Simulation summary

- SiCl2N(CH3)2* dissociation into N(CH3)2* + SiCl2* on the silicon-terminated (210) surface of HfSi (b < c < a setting): optB88-vdW//rev-vdW-DF2 (remark: the same calculation in rev-vdW-DF2 missed its lab check) ETS − EIS, with the adsorbed reactant as initial state 0.70 eV